Computed values

formula	symmetry	case	theory	remark	result
the aqueous cleavage of the Ge-Te bond of GeH2(OH)-TeGeH3 (a cluster model of GeTe) by H3PO4	-	3 further explicit waters, etchant at 1 mol/L, direct path with no adduct	PBE0-D3(BJ)/SMD//B3LYP-D4	this method missed its lab check; the vibrations don't confirm a saddle	activation free energy at 25 °C (largest rise from the reactants or any earlier minimum) 70.9 kJ mol⁻¹; per-bond log10 TST rate (rate in s⁻¹) for 1 M etchant at T = 25 °C 0.4
a-InGaZnO (In:Ga:Zn = 1:1:2)	-	O atom (bonded to 1 In and 3 Zn at 1.88 to 2.14 Å), defect-free, quenched sample 6	r2SCAN	such values missed their lab check; a learned potential made the glass	oxygen-17 quadrupolar coupling C_Q -1.23 MHz; quadrupolar asymmetry parameter η_Q 0.55
a-InGaZnO4	-	O atom (bonded to 3 In; 3.02 Å from the defect) at an O vacancy holding two H (charge 0; as two H on metals; the missing O was bonded to 1 In, 1 Ga and 1 Zn; nearest metals Ga at 1.9 Å, Zn at 2.3 Å, In at 2.5 Å, Ga at 2.8 Å and Ga at 3.1 Å)	r2SCAN	such values missed their lab check; a learned potential made the glass; includes a lasting rearrangement of the glass	oxygen-17 quadrupolar coupling C_Q 4.80 MHz; quadrupolar asymmetry parameter η_Q 0.53
In-Zn-O in the amorphous phase (In:Zn at. ratio 1:3)	-	Zn atom (bonded to 4 O at 1.92 to 2.06 Å), defect-free, quenched sample 1	r2SCAN	such values missed their lab check; a learned potential made the glass	⁶⁷Zn quadrupole coupling C_Q (eQV_zz/h) 14.6 MHz; quadrupolar asymmetry parameter η_Q 0.85
ε1-Cu3Ge	Pmmn	r2SCAN structure, axes a < c < b	HSE06 + Boltzmann transport with a constant mean free path	not checked against measurements	relative resistivity change in a transverse magnetic field (orbital effect, averaged over three axes, B times mean free path of 100 T nm) 2.3 %; relative resistivity change in a transverse magnetic field (orbital effect, averaged over three axes, B times mean free path of 1000 T nm) 43 %; longitudinal orbital magnetoresistance Δρ/ρ at Bℓ = 100 T nm, averaged over three axes 1.2 %; longitudinal orbital magnetoresistance Δρ/ρ at Bℓ = 1000 T nm, averaged over three axes 22 %
Ruddlesden-Popper Sr3Ti2O7	-	(001) film at -2% biaxial strain, space group Ccce	r2SCAN+rVV10	not checked against measurements	average length of the bonds to strontium 2.668 angstrom; minimum first-shell bond length R_min of Sr 2.493 angstrom; ECoN(Sr) 9.7; largest Sr displacement magnitude u_max from ideal positions 0.04 angstrom; average length of the bonds to titanium 1.933 angstrom; minimum first-shell bond length R_min of Ti 1.910 angstrom
monoclinic HfO2	P21/c	Si on Hf's site next to Sn on Hf's site, charge -2	r2SCAN	such values missed their lab check	initial-state O 1s core-level shift ΔE_B with respect to the perfect crystal for the atom at 1.3 Å from the defect centre -0.02 eV; initial-state O 1s core-level shift ΔE_B with respect to the perfect crystal for the atom at 1.4 Å from the defect centre -0.12 eV; initial-state O 1s core-level shift ΔE_B with respect to the perfect crystal for the atom at 2.4 Å from the defect centre 0.15 eV; initial-state O 1s core-level shift ΔE_B with respect to the perfect crystal for the atom at 2.7 Å from the defect centre -0.66 eV; initial-state O 1s core-level shift ΔE_B with respect to the perfect crystal for the atom at 2.8 Å from the defect centre -0.58 eV; initial-state O 1s core-level binding-energy shift relative to the perfect crystal (single atom 3.0 Å from the defect center, lower value of the 2 inequivalent sites at that distance) -0.88 eV
wz-GaN:Zn,Sn with 16.7% Zn and 16.7% Sn as percentages of all cation sites	-	stress-free, one quasi-random Ga32Zn8Sn8N48 cell	HSE06	not checked against measurements	squared thickness-mode coupling factor k_t² 2.2 %
hydroxylated monoclinic ZrO2(-111), with 4.5 bridging OH per nm²	-	reaction OH* + aniline → NHPh* + H2O (surface group's replacement), 1.33 nm² cell	rev-vdW-DF2//r2SCAN+rVV10	not checked against measurements; the barrier may be largely the molecule's release from another site; the product isn't quite the equation's	barrier height referenced to the adsorbed state 0.28 eV; TS energy vs. separated reactants -0.97 eV; E_b,rev referenced to the adsorbed products 0.02 eV; energetic span of the reaction path, desorption included (largest rise from any state to a later one) 1.38 eV
ferroelectric Pca2_1 Hf0.5Zr0.5O2(001) film sandwiched between Ti-terminated TiN(111) electrodes under short-circuit conditions	-	8 cation planes thick, ordered alloy, rock-salt TiN strained to fit the film, abrupt single-domain model, polarization counted from cubic fluorite, with 1/2 O added for each outermost cation at its top interface, polarized away from the top interface	r2SCAN+rVV10	not checked against measurements; the film became distorted at an interface; the reference film became distorted at an interface; includes any change in the interface's reconstruction	oxidation energy of the stoichiometric interface (relative to O2 at 0 K, uncorrected) -5.72 eV per O added
reaction PtCl2(CO)2* + Si* → PtCl(CO)2* + SiCl* on Si-terminated PtSi(011) (axes b < a < c)	-	-	optB88-vdW//rev-vdW-DF2	the same calculation in rev-vdW-DF2 missed its lab check; a pose with a barely broken bond is lower; the saddle has no imaginary mode on a rigid slab	activation energy relative to the separately adsorbed reactants 0.03 eV
[Cu(C2H4NO2)(H2O)](aq) + C2H4NO2⁻(aq) ⇌ [Cu(C2H4NO2)2]⁻(aq) + H2O	-	ligand, in any protonation state: glycinate	LC-ωPBE-D3(BJ)/SMD//B3LYP-D4 with no outer waters	the same calculation in ωB97M-V/SMD missed its lab check; the method's mean absolute error on like measurements is 8.8 log units	log₁₀ K_bind (25 °C) 7.5